Computed values

BiCl3 adsorbed on hydroxylated α-Al2O3(0001), with 15.3 bridging OH per nm², coverage 0.73 per nm², intact / r2SCAN+rVV10 / shortest bond from adsorbate Bi to surface O: 2.45 Å / shortest hydrogen bond (O-H···Cl, from the surface's H to the acceptor): 2.12 Å / largest change in Bi-Cl bond length on adsorption: 0.282 Å